Within r2SCAN+rVV10, the band of the scissor of CH2 bonded to two C (mixed with the bend of CH bonded to two C and Ir; C-C stretch of CH bonded to two C and Ir; 3 modes per cell) at the reacting site after the step O-H* + Ir(MeCp)(chd) → O-Ir(chd)* + MeCpH (chd = 1,3-cyclohexadiene) on Q³ α-cristobalite SiO₂(101) surface (4.9 SiOH nm⁻²) (lateral cell size 1.6 nm²) (remark: not checked against measurements; the product may have lower forms) is found to have an IR band intensity per simulation cell (electric field along the surface normal) of 2.6 km/mol. Within PBEsol, the band of the scissor of BH2 bonded to two Si (one mode per cell) at the reacting site after the step BH3(g) + H* → BH2* + H2(g) (at a surface Si atom) on H-terminated Si(001)-(2×1) (lateral cell size 2.4 nm²) (remark: not checked against measurements; other bonds also changed, which the equation doesn't show; the product may have lower forms) is found to have an IR band intensity per simulation cell (electric field along the surface normal) of 2.9 km/mol. Within PBEsol, the band of the symmetric N-H stretch of NH2 bonded to Hf (one mode per cell) at the reacting site before the step N-Hf(NH2)(NMe2)2* + NH3 → N-Hf(NH2)2(NMe2)* + HNMe2 (earlier: Hf(NMe2)4 binds at N-H and loses NMe2 as HNMe2, then NH3 replaces the grafted group's NMe2 with NH2, releasing HNMe2) on β-Si3N4(0001) with 6.0 NH2 and 6.0 NH per nm² (1.5 nm² cell) (remark: not checked against measurements; rough, from few k-points) is found to have an integrated IR absorption intensity per cell, summed over both in-plane polarisations of 4.8 km/mol.